Calculations on Cd10TiGe4S20 (space group I-4) with HSE06+D3 yield a volume of 24.1 Å³ per atom.
Calculations on CsRbBa2Hf2Ta2O12 (space group Amm2) with r²SCAN yield a net magnetic moment of 0.00 μB per atom.